Calculated properties

We ran DFT-LDA on K5Li3O4 (P-43m) and found that its mean atomic volume is 16.4 A^3/atom.